DFT results

At the r2SCAN level, the (10-12) surface of GdZrB4 [P6/mmm] shows a surface formation energy of 2.3 J/m².
Measurements on Ir (Fm-3m) find a density of 22.5 g/cm³ (given as specific gravity) and a cohesive energy of 669.4 kJ/mol (enthalpy of atomisation). According to r2SCAN, fcc Ir has a crystal density of 22.48 g cm⁻³, a cohesive energy of the solid of 7.10 eV/atom and a D(E_F) of 0.874 per eV per atom.
According to r2SCAN, the (21-31) surface of Sc3GaO6 [R-3] has a surface formation energy of 1.4 J/m².
At the r2SCAN level, chalcopyrite MgSiAs2 [I-42d, No. 122] shows an average volume per atom of 23 Å³/atom.
At the r2SCAN level, Ca2GeO4 [Imma, No. 74] shows a modulus of rigidity (G) of 61 GPa and a Young's modulus of elasticity of 157 GPa.
At the PBEsol level, Zr2As3Se [P4mm, No. 99] shows a modulus of rigidity (G) of 64 GPa and a Young's modulus of elasticity of 163 GPa.
At the DD-RSH-CAM with spin-orbit coupling level, Cu2MgSiTeSe3 [Cm, No. 8] shows a calculated E_g^dir − E_g (DD-RSH-CAM) of 0.00 eV.
According to r2SCAN, orthorhombic LiO2 has a formation energy per atom of -1.0 eV/atom.